Computed values

crystal  symmetry  case  functional  remark  result
an O dangling bond (backed by one Hf) near the interface of amorphous HfO2 on monolayer WS2  -  2.0 Å into the amorphous HfO2 from interface 1  TASK  one site in one model; the same calculation in HSE06 missed its lab check  defect effective U parameter centered on charge state 0 0.24 eV
gas-phase dissociation PdCp(NH2)⁺ → PdCp⁺ + NH2  -  -  ωB97M-V//ωB97X-D3(BJ)  not checked against measurements  energy of dissociation at 0 K 1.91 eV
BaRhGe3  I4mm  r2SCAN structure  HSE06 hybrid DFT  -  ⟨vF⟩ 7.48 ×10⁵ m/s
bond-breaking step that turns adsorbed AlBrCl into adsorbed AlBr plus chlorine adatom on Al/Sc-terminated Al3Sc(111)  -  -  RPBE//rev-vdW-DF2  this method puts whole depositions too far uphill  ΔE_rxn (species adsorbed separately) -0.09 eV
β-silicon nitride  P63/m  chromium on the silicon site (Cr_{Si}), charge state 0, 2 unpaired spins, defect concentration 1e20 cm⁻³  r2SCAN + T-matrix and Boltzmann transport  this method missed its lab check; leaves out scattering by the defect's spin or reorientation; this method makes the pure crystal's conductivity far too high  300 K lattice thermal conductivity k⊥c 82.7 W/m-K; lattice thermal conductivity along the c axis at 300 K 153 W/m-K
slab model of the orthorhombic Pca21 Hf0.5Zr0.5O2 (011) surface (free-standing, 8 cation layers)  -  spontaneous polarization along c, Hf/Zr/Hf/Zr plane sequence, top and bottom surfaces each with 5 H2O added per 37 Å²  r2SCAN on r2SCAN+rVV10 geometries  not checked against measurements; includes the effect of the field from its faces' net charge  slab energy in excess of the bulk crystal and free H2O at 0 K, divided by the total area of both surfaces -0.606 J m-2; ΔE vs. bulk m-phase (P21/c) and free H2O at 0 K -122.7 meV per cation
elementary step Si3H8* → SiH3SiH2SiH2* + H* on Si-terminated MoSi2(10-11) (hexagonal phase)  -  -  harmonic transition-state theory on RPBE//rev-vdW-DF2  a bond is so stretched that an adsorbate may be little more than its pieces; the saddle has no imaginary mode on a rigid slab; the saddle is mainly another motion than the bond's breaking  log10(k_rev/s⁻¹) at 300 °C, per site at unit coverages 3.5
trigonal lithium niobate  -  zirconium on the lithium site (Zr_{Li}), Δμi = 0 for all elements, relative to the elemental phases  HSE06 hybrid DFT  a hybrid suits this metal reservoir poorly; not checked against measurements  formation energy with the Fermi level at midgap -5.35 eV; equilibrium charge state for a mid-gap Fermi level 3 e; formation energy in the +3 charge state with the Fermi level at the valence band maximum -13.20 eV; formation energy in the +2 charge state with the Fermi level at the valence band maximum -8.82 eV